{"compound": "monoclinic BeCu2SiTeSe3", "space_group": "Pc, #7", "system": "carriers: holes", "method": "DFT-HSE06", "hole mass in HSE06, in the lightest direction [mₑ]": 0.25, "hole mass in HSE06, in the heaviest direction [mₑ]": 1.06, "assured density-of-states mass of the holes in HSE06 [mₑ]": 0.51, "complexity factor of the holes in HSE06": 1.1, "assured complexity factor of the holes in HSE06": 1.1, "least vertical distance from the holes' band to the next, near its edge, in HSE06 [eV]": 0.15}
{"compound": "orthorhombic BeZnMg2Te4", "space_group": "Pmn21, #31", "system": "carriers: holes", "method": "DFT-HSE06", "hole mass in HSE06, in the lightest direction [mₑ]": 0.36, "hole mass in HSE06, in the heaviest direction [mₑ]": 1.15, "assured density-of-states mass of the holes in HSE06 [mₑ]": 0.60, "complexity factor of the holes in HSE06": 0.9, "assured complexity factor of the holes in HSE06": 0.9, "least vertical distance from the holes' band to the next, near its edge, in HSE06 [eV]": 0.05}
{"compound": "monoclinic Zn3CdSeS3", "space_group": "Cm, #8", "system": "carriers: holes", "method": "DFT-HSE06", "hole mass in HSE06, in the lightest direction [mₑ]": 0.41, "hole mass in HSE06, in the heaviest direction [mₑ]": 1.56, "assured density-of-states mass of the holes in HSE06 [mₑ]": 0.83, "complexity factor of the holes in HSE06": 1.2, "assured complexity factor of the holes in HSE06": 1.2, "least vertical distance from the holes' band to the next, near its edge, in HSE06 [eV]": 0.03}
{"compound": "Cu2BeSiSeS3", "space_group": "Pc", "system": "carriers: holes", "method": "DFT-HSE06", "hole mass in HSE06, in the lightest direction [mₑ]": 0.41, "hole mass in HSE06, in the heaviest direction [mₑ]": 1.77, "assured density-of-states mass of the holes in HSE06 [mₑ]": 1.01, "complexity factor of the holes in HSE06": 1.4, "assured complexity factor of the holes in HSE06": 1.4, "least vertical distance from the holes' band to the next, near its edge, in HSE06 [eV]": 0.11}
{"compound": "orthorhombic BeCdTe2", "space_group": "Pna21, #33", "system": "carriers: holes", "method": "DFT-HSE06", "hole mass in HSE06, in the lightest direction [mₑ]": 0.34, "hole mass in HSE06, in the heaviest direction [mₑ]": 1.00, "assured density-of-states mass of the holes in HSE06 [mₑ]": 0.45, "complexity factor of the holes in HSE06": 0.9, "assured complexity factor of the holes in HSE06": 0.9, "least vertical distance from the holes' band to the next, near its edge, in HSE06 [eV]": 0.06}
{"compound": "AgGaSi3H2Br3", "space_group": "C2/m", "system": "carriers: holes", "method": "DFT-HSE06", "hole mass in HSE06, in the lightest direction [mₑ]": 0.36, "assured density-of-states mass of the holes in HSE06 [mₑ]": 1.22, "complexity factor of the holes in HSE06": 3.1, "assured complexity factor of the holes in HSE06": 3.1, "least vertical distance from the holes' band to the next, near its edge, in HSE06 [eV]": 0.04}
{"compound": "rhombohedral Ca3Ge4S7", "space_group": "R3, #146", "system": "carriers: holes", "method": "DFT-HSE06", "hole mass in HSE06, in the lightest direction [mₑ]": 0.75, "hole mass in HSE06, in the heaviest direction [mₑ]": 0.96, "assured density-of-states mass of the holes in HSE06 [mₑ]": 1.22, "complexity factor of the holes in HSE06": 2.0, "assured complexity factor of the holes in HSE06": 1.8, "least vertical distance from the holes' band to the next, near its edge, in HSE06 [eV]": 0.39}